Formula; System; Theory; Remark; Equilibrium charge state over the entire bandgap of amorphous InGa₃Zn₂O₈ [e]
substitutional aluminum (Al_Ga) near the interface in an amorphous Al₂O₃-on-InGa₃Zn₂O₈ stack, both layers amorphous; 2.1 Å from interface 1 in a-InGa₃Zn₂O₈, coordinated by 4 O; TASK; "one site in one model; shallow levels aren't counted"; 0.00